Within LDA, rock-salt holmium antimonide is found to have a magnetization M of 1.98 μ_B/atom. Co3Cu3Sn2 intermetallic (R-3m, no. 166) was studied in PBEsol, where its magnetization M equals 0.39 μ_B/atom.